DFT (PBEsol) gives the (111) surface of A15 Nb3Pt in Pm-3n a surface energy of 2.71 J/m^2.

DFT (r2SCAN) predicts that a (131)-oriented CsCdAuS₂ surface in Cmme, orthorhombic has a surface energy of 0.34 J/m^2.

r2SCAN+rVV10 predicts that a (102̄)-oriented MnVTe₃ surface in P2₁/m, monoclinic has a surface energy of 0.50 J/m^2.

DFT (r2SCAN) gives a (130)-oriented Zr₃AlN surface in Cmcm, orthorhombic a surface energy of 1.81 J/m^2.

DFT (r2SCAN) predicts that a (022̄1)-oriented Rh₂GaGe₂ surface in P3̄m1, trigonal has a surface energy of 1.12 J/m^2.

r2SCAN+rVV10 gives a (103)-oriented Lu₃GeSe₂ surface in Immm, orthorhombic a surface energy of 0.91 J/m^2.

r2SCAN+rVV10 predicts that a (123)-oriented surface of (XeF₂)(IF₅) in I4/m, tetragonal has a surface energy of 0.18 J/m^2.

r2SCAN+rVV10 gives a (001)-oriented Cu₃Nb₂O₈ surface in P1̄, triclinic a surface energy of 0.97 J/m^2.

DFT (r2SCAN) gives a (0001)-oriented LaIr₃ surface in R3̄m, rhombohedral (another cut) a surface energy of 1.73 J/m^2.

RPBE gives the (111) surface of ZrNi4Zn in F-43m (no spin) a surface energy of 1.68 J/m^2.

DFT (r2SCAN) predicts that a (110)-oriented CuAu₆Zn₂ surface in P4₂/mnm, tetragonal has a surface energy of 0.96 J/m^2.

DFT (r2SCAN) predicts that a (210)-oriented Gd₂Pd₂In surface in P4/mbm, tetragonal has a surface energy of 1.26 J/m^2.

r2SCAN+rVV10 gives a (132)-oriented RbPbBr₃ surface in Cmcm, orthorhombic a surface energy of 0.27 J/m^2.

DFT (r2SCAN) predicts that the (010) surface of Sn15GeO32 in Fmmm has a surface energy of 1.37 J/m^2.

DFT (r2SCAN) predicts that a (107)-oriented Y₃Pt₄Si₄ surface in Immm, orthorhombic has a surface energy of 1.34 J/m^2.

DFT (r2SCAN) gives the (001) surface of LiTi4N5 in I4/m a surface energy of 1.28 J/m^2.

DFT (r2SCAN) predicts that a (131)-oriented ZrTa₅C₅ surface in Cm, monoclinic has a surface energy of 2.01 J/m^2.

DFT (r2SCAN) predicts that a (110)-oriented A15 Cr surface (no spin) has a surface energy of 3.88 J/m^2. Measurements on Cr (bcc, Im-3m) find a mean surface energy of 2.2 J/m².

r2SCAN+rVV10 predicts that a (021)-oriented surface of realgar (As₄S₄) has a surface energy of 0.20 J/m^2.

DFT (r2SCAN) predicts that a (111)-oriented Ca₂Zn₅Si surface in Cmcm, orthorhombic has a surface energy of 1.07 J/m^2.

r2SCAN+rVV10 predicts that a (001)-oriented SrGeSe₂ surface in P2₁/c, monoclinic has a surface energy of 0.52 J/m^2.

r2SCAN+rVV10 gives a (0001)-oriented surface of rhombohedral C60 polymer (C) in R3̄m, rhombohedral a surface energy of 0.13 J/m^2. Experiment gives C (graphite, P63/mmc) a surface energy of 0.11 J/m² ((0001) face, basal plane, approximate).

DFT (r2SCAN) gives a (230)-oriented Ag₂HgGeSeS₃ surface in Pc, monoclinic (remark: perhaps lowered by a distortion) a surface energy of 0.23 J/m^2.

DFT (r2SCAN) gives the (112) surface of Pd6Ag5Sb in Pmmm a surface energy of 1.21 J/m^2.

DFT (r2SCAN) gives a (110)-oriented Sr₁₆Rh₈Ta₇SbO₄₈ surface in I4/m, tetragonal (remark: may be polar) a surface energy of 1.42 J/m^2.

DFT (r2SCAN) gives a (011̄1)-oriented SrZn₂P₂ surface in P3̄m1, trigonal a surface energy of 0.48 J/m^2.

DFT (r2SCAN) predicts that the (01-12) surface of TaNi15Si24 in P3m1 (no spin) (remark: perhaps lowered by a distortion) has a surface energy of 1.62 J/m^2.

r2SCAN+rVV10 gives a (001)-oriented Ag₂CdSiTeSe₃ surface in Cm, monoclinic (remark: may be polar) a surface energy of 0.88 J/m^2.

DFT (r2SCAN) predicts that a (112̄0)-oriented LuMgCuAs₂ surface in P3m1, trigonal has a surface energy of 1.01 J/m^2.

DFT (r2SCAN) gives a (0001)-oriented Hf₆ON surface in R3̄, rhombohedral a surface energy of 1.99 J/m^2.

DFT (r2SCAN) gives the (100) surface of Ba3Dy2O6 in I4/mmm a surface energy of 0.76 J/m^2.

r2SCAN+rVV10 gives a (210)-oriented A15 Nb₃Au surface a surface energy of 2.65 J/m^2.